{"formula": "monoclinic TcICl3", "sg": "Cc, #9", "xc": "r²SCAN+rVV10", "Tc 4d orbital occupancy per atom": 5.3, "normalized first moment of the occupied Tc 4d projected density of states about the VBM [eV]": -3.07, "I 5p orbital occupancy per atom": 5.1, "normalized first moment of the occupied I 5p projected density of states about the VBM [eV]": -1.41, "Cl 3p orbital occupancy per atom": 5.3, "normalized first moment of the occupied Cl 3p projected density of states about the VBM [eV]": -3.26}
{"formula": "cubic Sr2NiCmO6", "sg": "Fm-3m, #225", "xc": "r²SCAN+U", "O 2p orbital occupancy per atom": 4.9, "normalized first moment of the occupied O 2p projected density of states about the VBM [eV]": -2.41}
{"formula": "AgGa6Al12", "sg": "R-3", "xc": "r2SCAN meta-GGA", "Ag 4d orbital occupancy per atom": 9.7, "Ag 4d-band center vs. EF (occupied states) [eV]": -6.55, "Ga 4s orbital occupancy per atom": 1.2, "Ga 4s-band center vs. EF (occupied states) [eV]": -5.71, "Ga 4p orbital occupancy per atom": 2.0, "Ga 4p-band center vs. EF (occupied states) [eV]": -3.97}
{"formula": "monoclinic CuPdZr2F11", "sg": "C2/m, #12", "xc": "r2SCAN meta-GGA", "F 2p orbital occupancy per atom": 5.6, "F 2p-band center vs. EF (occupied states) [eV]": -6.26}